Computed values

Compound; Space group; Functional; Formation energy [eV/atom]
cesium silver calcium chloride Cs3AgCa2Cl9; P-3m1, no. 164; r2SCAN+rVV10; -2.21
manganese hafnium sulfide Mn2HfS4; P4122, no. 91; r2SCAN; -1.39
LaMoMnSi2; I-4m2; r2SCAN; -0.53
calcium nickel platinum oxide Ca2NiPtO6; P21/c, no. 14; r2SCAN+U; -1.83
calcium tin sulfide Ca3Sn2S7; P63, no. 173; r2SCAN+rVV10; -1.45
Hg3ZrTe2Br6; C2/m; r2SCAN+rVV10; -0.86
sodium zinc scandium chloride NaZnScCl6; P-31c, no. 163; r2SCAN+rVV10; -2.06
Tl2Te3O7; P-1; r2SCAN; -1.04